{"compound": "CrNi6Cu", "space_group": "P4/mmm", "system": "(112) surface", "method": "r²SCAN", "work function [eV]": 4.87}
{"compound": "Heusler AlCu2Zr", "space_group": "Fm-3m, no. 225", "system": "(221) face", "method": "r²SCAN", "work function [eV]": 3.75}
{"compound": "AgMgPd2", "space_group": "I4/mmm, no. 139", "system": "(114) face", "method": "r²SCAN", "work function [eV]": 4.38}
{"compound": "GaPtY", "space_group": "Pnma, no. 62", "system": "(201) face", "method": "r²SCAN", "work function [eV]": 3.55}
{"compound": "BiSc2Te", "space_group": "Pbcm, no. 57", "system": "(210) face", "method": "r²SCAN", "work function [eV]": 4.16}
{"compound": "Au2Mg", "space_group": "I4/mmm, no. 139", "system": "(110) face", "method": "r²SCAN", "work function [eV]": 4.37}
{"compound": "Ge2HoMn6Sn4", "space_group": "P6/mmm, no. 191", "system": "(10-11) face", "method": "RPBE", "work function [eV]": 4.25}
{"compound": "Pt2PdSi", "space_group": "Pnma", "system": "(011) surface", "method": "r²SCAN", "work function [eV]": 5.00}
{"compound": "Bi3La2SnZn", "space_group": "P-4m2, no. 115", "system": "(110) face", "method": "r2SCAN+rVV10", "work function [eV]": 3.75}
{"compound": "Ga3Rh", "space_group": "P4_2/mnm, no. 136", "system": "(111) face", "method": "r²SCAN", "work function [eV]": 4.53}
{"compound": "In3Sb3Zr10", "space_group": "P-62m, no. 189", "system": "(10-12) face", "method": "r²SCAN", "work function [eV]": 3.97}
{"compound": "Fe5Pt3", "space_group": "P4/mmm, no. 123", "system": "(103) face", "method": "r²SCAN", "work function [eV]": 4.57}